tungsten on the gallium site near the interface of a-Al<sub>2</sub>O<sub>3</sub> on a-InGaZnO<sub>4</sub>, 2.6 Å from interface 2 on the amorphous InGaZnO<sub>4</sub> side; r2SCAN meta-GGA (remark: one site in one model; shallow levels aren't counted; includes a wider rearrangement of the stack); Fermi-level-independent charge state in the band gap of amorphous InGaZnO<sub>4</sub>: 3 e